Simulation summary

Formula, Space group, Case, Method, Result
CsScZr2N4, "R-3m, no. 166", -, r2SCAN, B_0 147 GPa
In3Al5O12, Ia-3d, "neutral O vacancy, O-rich", HSE06, formation enthalpy 5.56 eV
Mg2Sn3O8, R-3m, -, r2SCAN, B_0 130 GPa
KWO3, "Cmcm, no. 63", -, r2SCAN, B_0 117 GPa